Computed values

compound & symmetry & functional & result \\
\hline
La3Au3Zn8 & Immm & r2SCAN meta-GGA & mean Bader basin volume (La) 22.2 Å³; mean Bader basin volume (Au) 23.9 Å³; mean Bader basin volume (Zn) 17.2 Å³ \\
triclinic C$_{12}$H$_{13}$O$_{9}$Rb & P-1 & r²SCAN+rVV10 & mean Bader basin volume (Rb) 27.3 Å³; mean Bader basin volume (H) 4.3 Å³; mean Bader basin volume (C) 6.7 Å³; mean Bader basin volume (O) 16.7 Å³ \\
orthorhombic intermetallic BaMg$_{7}$Al$_{5}$ & Imm2 & r2SCAN meta-GGA & mean Bader basin volume (Ba) 28.3 Å³; mean Bader basin volume (Mg) 9.9 Å³; mean Bader basin volume (Al) 35.7 Å³ \\
orthorhombic RbEuHgSe$_{3}$ (rubidium europium mercury selenide) & Cmcm & r²SCAN+rVV10 & mean Bader basin volume (Rb) 28.2 Å³; mean Bader basin volume (Eu) 18.7 Å³; mean Bader basin volume (Hg) 24.6 Å³; mean Bader basin volume (Se) 36.5 Å³ \\
monoclinic Ba$_{2}$InPbP (barium indium lead phosphide) & P2$_{1}$/m & r²SCAN+rVV10 & mean Bader basin volume (Ba) 31.4 Å³; mean Bader basin volume (In) 32.0 Å³; mean Bader basin volume (Pb) 52.5 Å³; mean Bader basin volume (P) 37.6 Å³ \\
tetragonal Rb$_{2}$CuBrF$_{6}$ & I4/mmm & r2SCAN meta-GGA & mean Bader basin volume (Rb) 28.1 Å³; mean Bader basin volume (Cu) 7.9 Å³; mean Bader basin volume (Br) 24.5 Å³; mean Bader basin volume (F) 15.5 Å³ \\
orthorhombic intermetallic La$_{5}$Fe$_{2}$Al$_{3}$ & Cmcm & r2SCAN meta-GGA & mean Bader basin volume (La) 28.0 Å³; mean Bader basin volume (Fe) 22.8 Å³; mean Bader basin volume (Al) 26.8 Å³ \\
trigonal Yb$_{2}$O$_{2}$(CN$_{2}$) & P-3m1 & r2SCAN meta-GGA & mean Bader basin volume (Yb) 12.5 Å³; mean Bader basin volume (C) 7.3 Å³; mean Bader basin volume (O) 13.0 Å³; mean Bader basin volume (N) 17.1 Å³ \\
monoclinic Sr$_{2}$EuMoO$_{6}$ (strontium europium molybdenum oxide) & P2$_{1}$/c & r2SCAN meta-GGA & mean Bader basin volume (Sr) 16.7 Å³; mean Bader basin volume (Eu) 15.8 Å³; mean Bader basin volume (Mo) 8.8 Å³; mean Bader basin volume (O) 14.3 Å³ \\
tetragonal intermetallic Ti$_{8}$Ni$_{3}$Ru & P4/mmm & r2SCAN meta-GGA & mean Bader basin volume (Ti) 12.4 Å³; mean Bader basin volume (Ni) 17.9 Å³; mean Bader basin volume (Ru) 20.7 Å³ \\
Sr2PbNiO5 & Cmc21 & r²SCAN+U & mean Bader basin volume (Sr) 16.3 Å³; mean Bader basin volume (Pb) 14.3 Å³; mean Bader basin volume (Ni) 10.6 Å³; mean Bader basin volume (O) 14.3 Å³ \\
MnNiPtAl & F-43m & r2SCAN meta-GGA & mean Bader basin volume (Mn) 10.2 Å³; mean Bader basin volume (Ni) 13.9 Å³; mean Bader basin volume (Pt) 23.9 Å³; mean Bader basin volume (Al) 5.8 Å³ \\
orthorhombic Cs$_{3}$Sn$_{2}$I$_{4}$Br$_{3}$ & Imm2 & r²SCAN+rVV10 & mean Bader basin volume (Cs) 42.9 Å³; mean Bader basin volume (Sn) 22.8 Å³; mean Bader basin volume (I) 55.7 Å³; mean Bader basin volume (Br) 41.4 Å³ \\
Sc5Mg2RuRh2 & P4/mbm & r2SCAN meta-GGA & mean Bader basin volume (Sc) 12.8 Å³; mean Bader basin volume (Mg) 16.1 Å³; mean Bader basin volume (Ru) 35.1 Å³; mean Bader basin volume (Rh) 34.4 Å³ \\
orthorhombic HfP$_{2}$S$_{6}$ & Fdd2 & r²SCAN+rVV10 & mean Bader basin volume (Hf) 12.3 Å³; mean Bader basin volume (P) 10.8 Å³; mean Bader basin volume (S) 32.9 Å³ \\
hexagonal intermetallic ZrPdZn$_{4}$ & P6/mmm & r2SCAN meta-GGA & mean Bader basin volume (Zr) 14.8 Å³; mean Bader basin volume (Pd) 18.7 Å³; mean Bader basin volume (Zn) 14.7 Å³ \\
monoclinic Ca$_{3}$BiP (calcium bismuth phosphide) & C2/m & r²SCAN+rVV10 & mean Bader basin volume (Ca) 15.5 Å³; mean Bader basin volume (Bi) 56.9 Å³; mean Bader basin volume (P) 40.0 Å³ \\
rhombohedral Rb$_{2}$GaTe$_{3}$O$_{12}$ & R-3m & r2SCAN meta-GGA & mean Bader basin volume (Rb) 27.1 Å³; mean Bader basin volume (Ga) 6.8 Å³; mean Bader basin volume (Te) 8.4 Å³; mean Bader basin volume (O) 14.3 Å³ \\
tetragonal intermetallic CaScTaIr$_{2}$ & I-4m2 & r2SCAN meta-GGA & mean Bader basin volume (Ca) 14.2 Å³; mean Bader basin volume (Sc) 10.7 Å³; mean Bader basin volume (Ta) 18.0 Å³; mean Bader basin volume (Ir) 30.9 Å³ \\
monoclinic Tl$_{2}$PuBr$_{2}$Cl$_{4}$ & C2/m & r²SCAN+U & mean Bader basin volume (Tl) 33.5 Å³; mean Bader basin volume (Pu) 18.2 Å³; mean Bader basin volume (Br) 38.2 Å³; mean Bader basin volume (Cl) 32.6 Å³ \\
orthorhombic intermetallic Ag$_{9}$Au$_{4}$Zn$_{11}$ & Cmmm & r2SCAN meta-GGA & mean Bader basin volume (Ag) 17.8 Å³; mean Bader basin volume (Au) 20.1 Å³; mean Bader basin volume (Zn) 12.9 Å³ \\
hexagonal GdYF$_{6}$ (gadolinium yttrium fluoride) & P-6 & r2SCAN meta-GGA & mean Bader basin volume (Gd) 13.3 Å³; mean Bader basin volume (Y) 11.6 Å³; mean Bader basin volume (F) 13.5 Å³ \\
monoclinic BiMnFeCmO$_{6}$ & P2$_{1}$ & r²SCAN+U & mean Bader basin volume (Bi) 16.5 Å³; mean Bader basin volume (Mn) 6.7 Å³; mean Bader basin volume (Fe) 8.7 Å³; mean Bader basin volume (Cm) 16.1 Å³; mean Bader basin volume (O) 11.6 Å³ \\
orthorhombic intermetallic Mg$_{3}$Al$_{2}$ & Cmmm & r2SCAN meta-GGA & mean Bader basin volume (Mg) 11.8 Å³; mean Bader basin volume (Al) 32.4 Å³ \\